DFT results

Formula; Case; Method; Remark; Result
unsupported (111) nanosheet comprising 10 cationic layers of orthorhombic Pca21-ZrO2; c-axis polarization, per 46 Å² cell: 1 extra OH⁻ on the positive side, 1 extra H⁺ on the negative side; r2SCAN+rVV10; not checked against measurements; "average bond length in cation layer 1 from the positive polar surface 2.149 Å; average bond length in cation layer 2 from the positive polar surface 2.148 Å; average bond length in cation layer 3 from the positive polar surface 2.149 Å; average bond length in cation layer 4 from the positive polar surface 2.148 Å; average bond length in cation layer 5 from the positive polar surface 2.148 Å; average bond length in cation layer 6 from the positive polar surface 2.148 Å"
overlayer of Al2O3 on (001)-oriented InAs terminated by indium atoms; mean line of the regular In atoms inside the InAs in a stack; r2SCAN ΔSCF on HSE06 geometries; one small model of the interface; In 3d binding energy relative to gas-phase InCl3 (solid referenced to the InAs valence band maximum, gas to the vacuum level) -9.28 eV
an isolated pair of neutral Nb and Tl atoms; lowest electronic state found, spin-unrestricted; scalar-relativistic r2SCAN; spin-contaminated, so the true ground state's may differ; "net unpaired electron count at an internuclear distance of 0.35 Å 0.00; net unpaired electron count at an internuclear distance of 0.45 Å 2; net unpaired electron count at an internuclear distance of 0.5 Å 2; net unpaired electron count at an internuclear distance of 1.2 Å 2"
Si3H8* → SiH3SiH2* + SiH3* on the Ni/Si-terminated NiSi(010) surface (b < a < c); -; harmonic transition-state theory on rev-vdW-DF2; "this method missed its lab check on barriers; an adsorbate has partly split; a pose with a barely broken bond is lower"; log10 kb (s⁻¹ per site, unit coverages) at 300 °C 1.0
the gas-phase reaction SbH2(NMe2) → SbH3 + MeN=CH2; -; transition-state theory on r2SCAN-D4//PBE0-D3(BJ); not checked against measurements; "decadic logarithm of k∞ in s⁻¹ at a temperature of 200 °C -16.7; decadic logarithm of k∞ in s⁻¹ at a temperature of 300 °C -11.4; decadic logarithm of k∞ in s⁻¹ at a temperature of 400 °C -7.7"
gaseous Nb(C9H20N3)(NMe2)4 (C9H20N3 has SMILES CCN=C([N-]C(C)(C)C)N(C)C); from the crystal with space group P21/c, 4 formula units per primitive cell, hypothetical packing copied from the Ta analogue; rev-vdW-DF2; -; "μ 1.42 D; lowest harmonic wavenumber 34 cm-1; average Nb–N bond length 2.130 Å"
unsupported (001) nanosheet comprising 6 cationic layers of orthorhombic Pca21-HfO2; polar axis c, 1×2 cell, with 2 × (OH⁻ added on the positive face and H⁺ added on the negative face), doped with 1 Ta for Hf and 1 N for O per 52 Å² cell, dopants in the outermost cation layer at the polarization's positive face; PBEsol on r2SCAN+rVV10 geometries; "not checked against measurements; includes a lasting rearrangement of the host"; solution energy (taking up monoclinic TaON and giving off monoclinic HfO2) -0.591 eV per Ta
aqueous cleavage of the Si-N bond of SiF2-NH in the ring SiF2NH(SiH2NH)2 (a cluster model of silicon nitride) by F⁻; 3 added explicit waters, c(etchant) = 1 mol/L, along the associative path; LC-ωPBE-D3(BJ)/SMD//B3LYP-D4; "this method missed its lab check; the change with temperature is unreliable; ωB97M-V's Si-N barriers are far below those from measured etch rates"; log10 of the pseudo-first-order Eyring rate constant per bond in s⁻¹ at 80 °C and 1 mol/L etchant -0.3
Ga2O3 (amorphous); "O atom (bonded to 3 Ga; 3.14 Å from the defect) at an O vacancy (charge +2; the missing O was bonded to 4 Ga; nearest metals Ga at 1.9 Å, Ga at 2.1 Å, Ga at 2.4 Å, Ga at 2.6 Å and Ga at 3.1 Å)"; HSE06 on r2SCAN geometries; "such values missed their lab check; a learned potential made the glass"; ¹⁷O quadrupole coupling constant (C_Q) 5.54 MHz
amorphous indium gallium oxide with an atomic In:Ga ratio of 1:1; "Ga atom (bonded to 5 O; 3.21 Å from the defect) at an O vacancy holding two H (charge +2; as one H on metal and a hydroxyl; the missing O was bonded to 1 In and 2 Ga; nearest metals In at 2.0 Å, Ga at 2.2 Å, Ga at 2.2 Å, Ga at 3.2 Å and In at 3.3 Å)"; DFT-r2SCAN; "such values missed their lab check; a learned potential made the glass; the structure isn't a minimum in HSE06"; "nuclear quadrupole coupling constant C_Q of ⁷¹Ga 15.6 MHz; quadrupole asymmetry parameter η 0.57"
SiH4 on Si0.5Ge0.5(100) with mixed Si–Ge dimers, OH on the Si end and H on the Ge end, on alternate sides of the row; molecular adsorption, coverage 0.82 nm⁻²; r2SCAN+rVV10; one random arrangement of the alloy; "deformation energy of the surface 0.01 eV; E_def(adsorbate) 0.02 eV; interaction energy of the strained adsorbate and surface in the distortion/interaction analysis -0.32 eV; dispersion component of the adsorption energy from the nonlocal correlation functional -0.16 eV; adsorption-induced change in zero-point energy 0.06 eV; highest harmonic wavenumber of the adsorbate 2256 cm-1"
the gas-phase dissociative electron attachment e⁻ + CBr2I → CBrI⁻ + Br; -; PBE0-D3(BJ)//ωB97X-D3(BJ); not checked against measurements; 0 K thermochemical threshold energy 0.42 eV
dissociative electron attachment to gas-phase IrCl2(NH2) yielding Cl⁻ and IrCl(NH2); -; ωB97M-V//ωB97X-D3(BJ); "not checked against measurements; includes a large, rough spin-orbit shift; a ground state's spin is unsure"; 0 K thermochemical threshold energy -0.50 eV
first transition state in the aqueous oxidation of the Si-Si bond of SiH(OSiH3)2-SiH3 (a cluster model of silicon's native oxide) by H2O2; "3 further explicit waters, etchant at 1 mol/L, multistep oxidation; at this point: Si-O forms and H transfer"; ωB97M-V/SMD//B3LYP-D4; -; "WBI(Si–Si_leaving) 0.91; IAO atomic charge at the Si centre 1.18 e; IAO charge on the leaving Si 0.32 e; Wiberg bond order of the Si–O bond being formed 0.37"
interstitial Ir impurity in hydrogenated silicon nitride dielectric (amorphous SiN:H, [H] = 20 at.%); +1 charge state, Fermi level at the middle of the gap, averaged over supercells using the most stable site in each; HSE06 on r2SCAN geometries; "not checked against measurements; the glass is a bond-switching model; the glass settled further in some cells"; E_sol vs. isolated Ir atom -4.77 eV
I scission step SiIOC(CH3)(CHC(CH3)(O))* → SiOC(CH3)(CHC(CH3)(O))* + I* on the Si termination of NiSi2(111); -; r2SCAN+rVV10//rev-vdW-DF2; not checked against measurements; ΔE_rxn (species adsorbed separately) -0.01 eV